{"formula": "zinc-blende ZnSe", "sg": "F-43m", "case": "neutral Se vacancy, Se-rich", "xc": "r2SCAN meta-GGA", "formation energy without structural relaxation [eV]": 4.59, "net magnetic moment change Δμ [μ_B]": 0.0}
{"formula": "La2OSeF2", "sg": "R-3m", "case": "neutral La vacancy, site 6c at 0 0 0.13, La-rich", "xc": "r2SCAN meta-GGA", "formation energy without structural relaxation [eV]": 13.45}
{"formula": "Ga4HgAs4Se", "sg": "R3m", "case": "neutral vacancy on the Ga sublattice, lattice site 3a (0 0 0.59), μ_Ga at the Ga-rich limit", "xc": "r²SCAN+rVV10", "remark": "ends as Se on Ga's site beside a vacancy of Se", "formation energy without structural relaxation [eV]": 3.86, "net magnetic moment change Δμ [μ_B]": 0.9}
{"formula": "AgCu7", "sg": "Fm-3m", "case": "neutral vacancy on the Ag sublattice, silver chemical potential at its upper limit", "xc": "r2SCAN meta-GGA", "formation energy without structural relaxation [eV]": 0.97, "net magnetic moment change Δμ [μ_B]": 0.0}
{"formula": "Mn3Ba2Sb2O2", "sg": "I4/mmm", "case": "neutral vacancy on the Mn sublattice, lattice site 2a (0 0 0), μ_Mn at the Mn-rich limit", "xc": "r2SCAN meta-GGA", "formation energy without structural relaxation [eV]": 2.60, "net magnetic moment change Δμ [μ_B]": 6}
{"formula": "CuAu-ordered AlInAs2", "case": "neutral vacancy on the Al sublattice, aluminum chemical potential at its upper limit", "xc": "r²SCAN+rVV10", "formation energy without structural relaxation [eV]": 4.82}
{"formula": "barium lithium fluoride", "sg": "Pm-3m", "case": "neutral vacancy on the F sublattice, fluorine chemical potential at its upper limit", "xc": "r2SCAN meta-GGA", "formation energy without structural relaxation [eV]": 7.00, "net magnetic moment change Δμ [μ_B]": 1}
{"formula": "SnCuZr", "sg": "Pnma", "case": "neutral vacancy on the Sn sublattice, tin chemical potential at its upper limit", "xc": "r2SCAN meta-GGA", "remark": "ends as Cu on Sn's site beside a vacancy of Cu", "formation energy without structural relaxation [eV]": 3.62, "net magnetic moment change Δμ [μ_B]": 0.0}